Calculated properties

Task: estimate the ωB97X-D3(BJ) result for the gas-phase protolysis Ti(NH2)Br3 + NH3 → Ti(NH2)2Br2 + HBr.
Answer: Ti-Br distance (reacting bond in the first reactant) 2.33 Å, Ti-Br Mayer bond order (reacting bond in the first reactant) 1.14, Hirshfeld charge on the Ti in the first reactant 0.39 e, H-N distance (reacting bond in the second reactant) 1.01 Å and H-N Mayer bond order (reacting bond in the second reactant) 1.00

Task: estimate the r²SCAN with a full core hole result for an O atom (neighbours In at 2.07 Å (which has 5 O), In at 2.16 Å (5 O), In at 2.17 Å (5 O), In at 2.30 Å (5 O)) in non-crystalline In–Ga–Zn oxide with [In]:[Ga]:[Zn] = 3:2:1 (non-defective cell, melt-quench realization 6, spectrum broadened by 1 eV, photon energies calibrated using the experimental ZnO peak) (remark: such values missed their lab check; a learned potential made the glass).
Answer: onset of the O K-edge absorption (where the cross-section reaches 0.25 Mb) 531.77 eV, centroid of the O K-edge absorption (over 528 to 548 eV) 538.37 eV, peak energy of the O K-edge absorption (1st of 2 peaks) 533.1 eV and peak energy of the O K-edge absorption (2nd of 2 peaks) 538.2 eV

Q: What does RPBE ΔSCF on r²SCAN+rVV10 geometries give for an N atom (bonded to 2 C and Hf, and to Pd of the surface; one of 3 alike) of intact adsorbed HfCp(NMe2)3 on Pd(111) (clean surface) (adsorbed at an areal density of 0.95/nm²) (remark: its lab check passed, but had no case like this)?
A: The core-level N 1s binding energy (from the Fermi level, calibrated to one measured line) is 398.50 eV.

Q: What does ωB97M-V/SMD//B3LYP-D4 give for the aqueous reaction H15FSi10 (SMILES F[Si]12[SiH2][SiH]3[SiH2][SiH]([SiH2][SiH]([SiH2]3)[SiH2]1)[SiH2]2) + HOCl → HCl + H15FOSi10 (SMILES F[Si]12O[SiH2][SiH]3[SiH2][SiH]([SiH2][SiH]([SiH2]3)[SiH2]1)[SiH2]2) (undissociated species, c = 1 mol/L, pure H2O as implicit solvent only) (remark: checked against only a few measurements)?
A: The Gibbs energy of reaction at 25 °C is -414.7 kJ/mol and the electronic energy of reaction is -419.1 kJ/mol.

Q: What does r²SCAN molecular dynamics give for a recoiling Al atom in AlN (space group P63mc) (wurtzite structure, bonded to 4 N, 192-atom cell at 0 K, kicked along [-0.73 1 -0.27 -0.28], 43° from pointing at a bonded neighbour, on a line that passes 1.0 Å from the N atom 3.5 Å ahead, one trajectory after a recoil of 88.7 eV)?
A: The time of the highest potential energy is 63.9 fs, the distance of the struck atom from its site (at the highest potential energy) is 4.07 Å, the closest Al-Al approach in the cell is 1.53 Å, the closest Al-N approach in the cell is 1.12 Å and the closest N-N approach in the cell is 1.35 Å.

Q: What does r²SCAN ΔSCF on r²SCAN+rVV10 geometries give for a Co atom (in C12H10Co2O6; bonded to 4 C and Co, and to O of the surface) of reacted dicobalt hexacarbonyl tert-butylacetylene (rearranged) on OH-terminated m-ZrO2(-111) (4.5 bridging OH nm⁻²) (adsorbed at an areal density of 0.75/nm²) (remark: its lab check passed, but had no case like this; its calibration, in a metal, may not carry over; other products may be lower; less sure for a transition metal in a compound)?
A: The core-level Co 2p3/2 binding energy (from the vacuum level of the adsorbate-free surface, calibrated to one measured line) is 786.06 eV.

Task: estimate the rev-vdW-DF2 result for the band of the bend of OH bonded to two Al (the higher in wavenumber of 2 such; 5 modes per cell) at the reacting site before the step O-H* + RuCp2 → O-Ru(C5H5)* + CpH on OH-terminated α-Al2O3(0001) with 15.3 bridging OH nm⁻² (A_cell = 1.4 nm²) (remark: not checked against measurements).
Answer: infrared intensity (per cell, field normal to the surface) 50 km/mol

Task: estimate the result of a mean-field microkinetic model on RPBE//rev-vdW-DF2 (worse than guessing on published processes) for Mo2N thermal ALD using MoF5 first, H2 second and NH3 third, on the Mo/N-terminated β-Mo2N(001) substrate (doses: 10 Pa for 2 s then 100 Pa for 10 s then 100 Pa for 10 s, with 5 s purges) (remark: this model missed its lab check; the model lacks some of a nitride's states, so a lack of growth may be false; growth from the precursor alone may be false; saturation is unsure, as dense layers rebuild the surface; no growth of Mo2N; that may be false, as this functional puts deposition too far uphill; a gap in growth may be false, as a full layer can jam in the model).
Answer: net Mo growth per cycle (400 °C) 0.00 atoms/nm² and net N growth per cycle (400 °C) 0.00 atoms/nm²

Task: estimate the optB88-vdW//rev-vdW-DF2 result for scission of SiH3N(CH3)2* into N(CH3)2* and SiH3* on Si-terminated TiSi2 (111) in the C54 structure, precovered with 10.3 Cl atoms per nm² (lateral cell area: 1.36 nm²) (remark: the same calculation in rev-vdW-DF2 missed its lab check on clean surfaces' barriers; the surface itself rearranges; the layer rearranges into a lower form than its reference; it may split as it lands; the layer has a lower arrangement that the search missed; the barrier may be too high, as the path starts above the reactants' lowest state; counts from the reactant's rearranged layer; the top may be too high, as its layer is in a higher form than the reactant's; may include a further rebuilding of the surface; DFT didn't follow the whole path).
Answer: activation barrier from the adsorbed reactant 2.68 eV

Task: estimate the r²SCAN on r²SCAN+rVV10 geometries result for the reaction Si-O + CH3OH → Si-OCH3 + H-O of one molecule with one Si-O bond in phosphorus-doped oxide (PSG) with 1 P per 8 Si (Si32P4O74 cell) (lowest of all such bonds tested) (remark: the same calculation in r2SCAN+rVV10 missed its lab check on reaction energies; the glass is a bond-switching model).
Answer: reaction energy (from the free gas and the empty glass, negative if favourable) -0.32 eV

Task: estimate the PW6B95-D3(BJ)//ωB97X-D3(BJ) result for an intermediate of the gas-phase reaction Ru(C2H5)Cp(CO)2 + C6H5OH → Ru(OC6H5)Cp(CO)2 + C2H6 (singlet, whose only reacting bonds are the old Ru-C and the new H-C, off the path; second reactant: a molecular model of a phenolic hydroxyl; surface modeled: an oxidised carbon mask, or a resist) (remark: not checked against measurements).
Answer: enthalpy at 298 K relative to the separated reactants 145.5 kJ/mol

Task: estimate the r2SCAN result for an O atom (bonded to 4 Zn; 3.37 Å from the defect) at an O vacancy holding one H (charge +1; as H on metal; the missing O was bonded to 1 Ga and 3 Zn; nearest metals Zn at 1.9 Å, Zn at 1.9 Å, Ga at 2.0 Å, Zn at 2.4 Å and Zn at 3.7 Å) in amorphous Ga-Zn mixed oxide with a molar Ga-to-Zn ratio of 1:1 (remark: not checked against measurements; a learned potential made the glass; without the cell's charged background, about 0.2 eV higher per unit of positive charge; with the core hole its sign may differ).
Answer: initial-state O 1s binding-energy shift (relative to its element's mean in the defect-free film) 0.46 eV and initial-state O 1s binding-energy shift (relative to the same atom without the defect) 0.02 eV

Q: What does HISS give for an O vacancy decorated with NH near the interface of amorphous La2O3 on amorphous SiO2 (a-La2O3 side of interface 1, d = 1.8 Å) (remark: one site in one model; a nearby site is lower; a lower state of another sort isn't counted; not checked against measurements)?
A: The binding energy (positive if bound) relative to a free NH radical (charge +1 before and after) is 3.54 eV.

Q: What does transition-state theory with Eckart tunneling on r²SCAN-D4//ωB97X-D3(BJ) give for the exchange reaction Rh(CH2CHCH2)(CO)2(g) + GeH4(g) → RhH(CO)2(g) + GeH3CH2CHCH2(g) (remark: not checked against measurements)?
A: The log10 of the rate constant in cm³ molecule⁻¹ s⁻¹ (100 °C, high-pressure limit) is -26.1, the log10 of the rate constant in cm³ molecule⁻¹ s⁻¹ (200 °C, high-pressure limit) is -21.9, the log10 of the rate constant in cm³ molecule⁻¹ s⁻¹ (300 °C, high-pressure limit) is -19.5 and the log10 of the rate constant in cm³ molecule⁻¹ s⁻¹ (400 °C, high-pressure limit) is -18.5.

Task: estimate the r²SCAN+rVV10//rev-vdW-DF2 result for the reaction CH3CH(CH3)OH* → CH3CH(CH3)O* + H* on Ru(0001) precovered with 1.3 hfac per nm² (1.59 nm² cell, hfac: hexafluoroacetylacetonate) (remark: the same calculation in rev-vdW-DF2 missed its lab check on clean surfaces' barriers; the barrier may be too high, as the path starts above the reactants' lowest state).
Answer: activation barrier from the adsorbed reactant 1.08 eV

Q: What does binary-encounter-Bethe (BEB) theory on G0W0 levels//ωB97X-D3(BJ) give for gaseous GeF2I2 (name: difluorodiiodogermane) (remark: not checked against measurements)?
A: The total electron-impact ionization cross section at 100 eV is 14.0 Å², the total electron-impact ionization cross section at 200 eV is 11.0 Å², the total electron-impact ionization cross section at 500 eV is 6.40 Å² and the total electron-impact ionization cross section at 1000 eV is 3.88 Å².